[r2SCAN+rVV10] Pt(111)/wz-Al₀.₆₇Sc₀.₃₃N(0001)/Pt(111) heterostructure under short-circuit conditions, abrupt-interface single-domain slab with 10 cation planes, minority cations forming ordered zigzag chains, film lattice imposed in plane on fcc Pt, polarization directed toward higher plane numbers (remark: not checked against measurements): g(EF) for cation layer 7 = 0.00034 per eV per cation, g(EF) for cation layer 8 = 0.00082 per eV per cation, g(EF) for cation layer 9 = 0.010 per eV per cation, g(EF) for cation layer 10 = 0.017 per eV per cation
[r2SCAN+rVV10] a shorted capacitor of tetragonal (P4mm) PbTiO3 (001) between SrO-ended SrRuO3(001) electrodes, 17 cation planes thick, ending in TiO2, cubic perovskite SrRuO3 strained to fit the film, abrupt single-domain model, with Sn in place of all the outermost cations at its top interface, polarized toward the top interface, planes counted from the interface that the polarization points away from (remark: not checked against measurements): g(EF) for cation layer 7 = 3.8e-07 per eV per cation, g(EF) for cation layer 8 = 5.1e-08 per eV per cation, g(EF) for cation layer 9 = 5.9e-08 per eV per cation, g(EF) for cation layer 10 = 2e-08 per eV per cation, g(EF) for cation layer 11 = 2.6e-07 per eV per cation, g(EF) for cation layer 12 = 6.9e-07 per eV per cation
[r2SCAN+rVV10] a shorted capacitor of polar (Pca21) Hf0.5Zr0.5O2 (001) between W(110) electrodes, 8 cation planes thick, ordered alloy, bcc W strained to fit the film, abrupt single-domain model, polarization counted from cubic fluorite, with 1/2 O removed for each outermost cation at its top interface, polarized away from the top interface, planes counted from the interface that the polarization points away from (remark: not checked against measurements): g(EF) for cation layer 7 = 0.0081 per eV per cation, g(EF) for cation layer 8 = 0.21 per eV per cation
[r2SCAN+rVV10] short-circuited metal-ferroelectric-metal capacitor of P4mm BaTiO₃(001) with SrO-terminated SrRuO₃(001) as the metal, 13 cation planes thick, ending in TiO2, cubic perovskite SrRuO3 strained to fit the film, abrupt single-domain model, planes counted from the interface that the polarization points away from (remark: not checked against measurements): g(EF) for cation layer 7 = 4.1e-05 per eV per cation, g(EF) for cation layer 8 = 1.9e-06 per eV per cation, g(EF) for cation layer 9 = 0.00026 per eV per cation, g(EF) for cation layer 10 = 3.1e-05 per eV per cation, g(EF) for cation layer 11 = 0.0037 per eV per cation, g(EF) for cation layer 12 = 0.0012 per eV per cation